Computed values

PBE+U gives Fe$_{\mathrm{Zn}}$ (site 2 of 3) in trigonal ordered Mg$_{0.25}$Zn$_{0.75}$O (space group P3m1) (on 1 of 12 sublattice sites) (remark: doubtful: the moment doesn't fit the electron count, so bands are partly filled on this k-mesh) a net μ$_{spin}$ per cell of 4.5 μ_B and a largest single-site spin moment (m$_{max}$) of 3.944 μ_B.
PBE gives Cu$_{\mathrm{Mn}}$ in cubic perovskite KMnF$_{3}$ (with 14.3% copper) (remark: not the ground state) a net μ$_{spin}$ per cell of 29 μ_B and a largest single-site spin moment (m$_{max}$) of 4.391 μ_B.
PBE predicts that Va$_{\mathrm{Li}}^{×}$ (6-fold site) in monoclinic Li$_{4}$AgF$_{5}$ (space group C2/m) (calculated in a cell of 30 atoms) has a net μ$_{spin}$ per cell of 1 μ_B and a largest single-site spin moment (m$_{max}$) of 0.200 μ_B.
PBE predicts that a neutral O interstitial in ilmenite-type MnNiO3 (space group R-3) (40-atom cell) has a net μ$_{spin}$ per cell of 8 μ_B and a largest single-site spin moment (m$_{max}$) of 2.246 μ_B.
r2SCAN+D3(BJ) gives Si$_{\mathrm{Ga}}$ (site 3 of 4) in trigonal ordered GaSe$_{0.75}$S$_{0.25}$ (space group P3m1) (with 25% silicon) (remark: doubtful) a net μ$_{spin}$ per cell of 0.109 μ_B and a largest single-site spin moment (m$_{max}$) of 0.019 μ_B.
LDA gives P substituting for O in rutile SnO2 (space group P42/mnm) (1 in 16) a net μ$_{spin}$ per cell of 0.926 μ_B and a largest single-site spin moment (m$_{max}$) of 0.840 μ_B.
WC gives Va$_{\mathrm{P}}^{×}$ (site 2 of 3) in monoclinic InAl$_{4}$P$_{3}$As$_{2}$ (space group Cm) (calculated in a cell of 30 atoms) (remark: doubtful) a net μ$_{spin}$ per cell of 0.332 μ_B and a largest single-site spin moment (m$_{max}$) of 0.029 μ_B.
PBE+U predicts that Va$_{\mathrm{Zn}}^{×}$ in spinel ZnMn$_{2}$O$_{4}$ (calculated in a cell of 28 atoms) (remark: not the ground state) has a net μ$_{spin}$ per cell of 30 μ_B and a largest single-site spin moment (m$_{max}$) of 3.905 μ_B.
r2SCAN+rVV10 gives Sb$_{\mathrm{Te}}$ (site 4 of 7) in trigonal WMo$_{3}$SeTe$_{7}$ (space group P3m1) (with 14.3% antimony) (remark: doubtful: the moment doesn't fit the electron count, so bands are partly filled on this k-mesh) a net μ$_{spin}$ per cell of 0.532 μ_B and a largest single-site spin moment (m$_{max}$) of 0.319 μ_B.
PBE+D3(BJ) gives Br substituting for Se (site 1 of 3) in WMoSe3Te (space group P3m1) (1 in 12) (remark: doubtful) a net μ$_{spin}$ per cell of 0.117 μ_B and a largest single-site spin moment (m$_{max}$) of 0.031 μ_B.
r2SCAN+D3(BJ) predicts that a neutral Mg vacancy in MgTe (space group P6422) (24-atom cell) (remark: doubtful: the moment doesn't fit the electron count, so bands are partly filled on this k-mesh) has a net μ$_{spin}$ per cell of 1.421 μ_B and a largest single-site spin moment (m$_{max}$) of 0.153 μ_B.
PBEsol predicts that a neutral V vacancy in CsVBr3 (space group P63/mmc) (30-atom cell) (remark: not the ground state) has a net μ$_{spin}$ per cell of 13 μ_B and a largest single-site spin moment (m$_{max}$) of 2.260 μ_B.
PBEsol predicts that Va$_{\mathrm{Se}}^{×}$ in a sheet of ZrSSe (calculated in a cell of 36 atoms) (remark: doubtful) has a net μ$_{spin}$ per cell of 0.481 μ_B and a largest single-site spin moment (m$_{max}$) of 0.033 μ_B.
PBE predicts that Sn$_{\mathrm{Ga}}$ (next to 4 P) in trigonal InGaPSb (space group P3m1) (with 25% tin) (remark: doubtful) has a net μ$_{spin}$ per cell of 0.119 μ_B and a largest single-site spin moment (m$_{max}$) of 0.032 μ_B.
PBEsol gives a neutral Mg vacancy (site 2 of 4) in CdMg4S5 (space group Cm) (30-atom cell) a net μ$_{spin}$ per cell of 1.957 μ_B and a largest single-site spin moment (m$_{max}$) of 0.263 μ_B.
PBE gives B$_{\mathrm{Si}}$ in tetragonal Ge$_{2}$SiN$_{4}$ (space group I$\bar{4}$2d) (on 1 of 4 sublattice sites) a net μ$_{spin}$ per cell of 0.999 μ_B and a largest single-site spin moment (m$_{max}$) of 0.085 μ_B.